With r²SCAN+rVV10, we obtain for the reaction O-H* + O-SnMe3* → (O)2SnMe2* + CH4 (later ligand exchange; following O-H* + SnMe4 → O-SnMe3* + CH4; the grafted Sn is bonded to one O of the surface) on hydroxylated rutile SnO2(110), with 4.7 terminal OH and 4.7 bridging OH per nm² (1.29 nm² cell) (remark: sensitive to the slab's thickness) a H-C distance at the transition state (a bond that the reaction forms) of 1.46 Å, a Sn-O distance at the transition state (a bond that the reaction forms) of 2.08 Å, a O-H distance at the transition state (a bond that the reaction breaks) of 1.17 Å, a Sn-C distance at the transition state (a bond that the reaction breaks) of 2.47 Å and a lower bound on the transition state's imaginary frequency of 1231 cm-1.

With r²SCAN+rVV10, we obtain for the reaction O-H* + (O)2InMe* → (O)3In* + CH4 (later ligand exchange; following O-H* + InMe3 → O-InMe2* + CH4 and then O-H* + O-InMe2* → (O)2InMe* + CH4; the grafted In is bonded to three O of the surface) on hydroxylated (111) surface of bixbyite-type In$_{2}$O$_{3}$, bearing 3.4 bridging OH groups per square nanometre (1.78 nm² cell) (remark: charge probably enters the slab's conduction band, so it's sensitive to the k-mesh and method; the saddle covers only a later part of the step) a H-C distance at the transition state (a bond that the reaction forms) of 1.18 Å, a In-O distance at the transition state (a bond that the reaction forms) of 1.99 Å, a O-H distance at the transition state (a bond that the reaction breaks) of 1.40 Å, a In-C distance at the transition state (a bond that the reaction breaks) of 3.38 Å and a lower bound on the transition state's imaginary frequency of 419 cm-1.

Calculations on the reaction O-H* + SnEt4 → O-SnEt3* + C2H6 (first ligand exchange) on α-cristobalite SiO2(101) with 4.9 single silanols per nm² (1.63 nm² cell) with r²SCAN+rVV10 yield a H-C distance at the transition state (a bond that the reaction forms) of 1.31 Å, a Sn-O distance at the transition state (a bond that the reaction forms) of 2.84 Å, a O-H distance at the transition state (a bond that the reaction breaks) of 1.36 Å, a Sn-C distance at the transition state (a bond that the reaction breaks) of 2.39 Å and a lower bound on the transition state's imaginary frequency of 967 cm-1.

With r²SCAN+rVV10, we obtain for the reaction O-H* + Ga(tBu)3 → O-Ga(tBu)2* + isobutane (first ligand exchange) on OH-terminated β-Ga$_{2}$O$_{3}$(010) with 5.8 terminal OH/nm² plus 5.8 bridging OH/nm² (1.37 nm² cell) a H-C distance at the transition state (a bond that the reaction forms) of 1.45 Å, a Ga-O distance at the transition state (a bond that the reaction forms) of 2.11 Å, a O-H distance at the transition state (a bond that the reaction breaks) of 1.21 Å, a Ga-C distance at the transition state (a bond that the reaction breaks) of 2.40 Å and a lower bound on the transition state's imaginary frequency of 1243 cm-1.